{"compound": "IrRh2Zn3Zr3", "space_group": "No. 189", "method": "DFT-PBEsol", "remark": "without LO-TO splitting", "top optical phonon [cm-1]": 228}
{"compound": "Ga2InN4Y", "space_group": "No. 82", "system": "(001) plane strained biaxially by -1.2%", "method": "DFT-PBEsol", "remark": "without LO-TO splitting", "top optical phonon [cm-1]": 628}
{"compound": "As2CaCu2", "space_group": "No. 164", "method": "DFT (r2SCAN)", "remark": "without LO-TO splitting", "top optical phonon [cm-1]": 217}
{"compound": "Ag2S4SnZn", "space_group": "No. 121", "method": "PET-OMAD-S (machine-learned potential)", "remark": "without LO-TO splitting", "top optical phonon [cm-1]": 329}
{"compound": "NiOZr3", "space_group": "No. 63", "method": "DFT-PBEsol", "remark": "without LO-TO splitting", "top optical phonon [cm-1]": 432}
{"compound": "Ta5Pt", "space_group": "C2/m", "system": "-0.75% biaxial strain in the (100) plane", "method": "DFT (r2SCAN)", "remark": "without LO-TO splitting", "top optical phonon [cm-1]": 190}
{"compound": "ordered MgLaLiSi1.5Ge0.5", "space_group": "No. 5", "method": "DFT (r2SCAN)", "remark": "without LO-TO splitting", "top optical phonon [cm-1]": 398}
{"compound": "Si2CSn", "space_group": "Fmm2", "system": "-1.5% biaxial strain in the (010) plane", "method": "DFT-PBEsol", "remark": "without LO-TO splitting", "top optical phonon [cm-1]": 697}
{"compound": "Hf2TiVN", "space_group": "P4/mmm", "method": "SevenNet-0 (machine-learned potential)", "remark": "without LO-TO splitting", "top optical phonon [cm-1]": 432}
{"compound": "RbCs4AuP2", "space_group": "R-3m", "method": "DFT (LDA)", "remark": "without LO-TO splitting", "top optical phonon [cm-1]": 306}
{"compound": "GeSiSn", "space_group": "No. 156", "system": "(0001) plane strained biaxially by -1%", "method": "SevenNet-l3i5 (machine-learned potential)", "remark": "without LO-TO splitting", "top optical phonon [cm-1]": 401}
{"compound": "SbTe5", "space_group": "No. 10", "system": "(001) plane strained biaxially by +2%", "method": "DFT-PBEsol", "remark": "without LO-TO splitting", "top optical phonon [cm-1]": 143}
{"compound": "Al2CS", "space_group": "No. 115", "method": "DFT (LDA)", "remark": "without LO-TO splitting", "top optical phonon [cm-1]": 732}
{"compound": "Ga2STe2", "space_group": "No. 109", "method": "MACE-MPA-0 (machine-learned potential)", "remark": "without LO-TO splitting", "top optical phonon [cm-1]": 338}
{"compound": "Rh2Ru4TaW", "space_group": "No. 123", "method": "PET-OMat-S (machine-learned potential)", "remark": "without LO-TO splitting", "top optical phonon [cm-1]": 222}
{"compound": "Cd3HgZn2Te6", "space_group": "Cm", "system": "+2% biaxial strain in the (100) plane", "method": "DFT (r2SCAN)", "remark": "without LO-TO splitting", "top optical phonon [cm-1]": 170}